Simulation summary

We ran r2SCAN on Na2NbO2(AsO4) (C2/c) and found that its average atomic basin volume of sodium from Bader analysis is 8.8 Å^3, its average atomic basin volume of niobium from Bader analysis is 9.3 Å^3, its average atomic basin volume of arsenic from Bader analysis is 8.0 Å^3 and its average atomic basin volume of oxygen from Bader analysis is 16.6 Å^3. When V6FePt (Pm-3) is calculated with r2SCAN, the average atomic basin volume of vanadium from Bader analysis is 11.2 Å^3, the average atomic basin volume of iron from Bader analysis is 16.4 Å^3 and the average atomic basin volume of platinum from Bader analysis is 22.0 Å^3. When CaNi2Sn (Pmma) is calculated with r2SCAN, the average atomic basin volume of calcium from Bader analysis is 13.6 Å^3, the average atomic basin volume of nickel from Bader analysis is 14.8 Å^3 and the average atomic basin volume of tin from Bader analysis is 29.5 Å^3. We ran r2SCAN on SrMgAu2Zn2 (P-3m1) and found that its average atomic basin volume of strontium from Bader analysis is 20.1 Å^3, its average atomic basin volume of magnesium from Bader analysis is 6.3 Å^3, its average atomic basin volume of gold from Bader analysis is 31.6 Å^3 and its average atomic basin volume of zinc from Bader analysis is 18.4 Å^3.